Formula  Space group  Case  Method  Remark  Formation energy [eV]
Ge<sub>2</sub>SSnTe<sub>2</sub>  Pm  neutral antisite Sn on the S sublattice (Sn<sub>S</sub>) (next to 4 Ge and 2 Sn), 24 atoms per supercell, pure elements as reference  mBEEF  doubtful: it includes the strain energy of another functional's geometry  1.53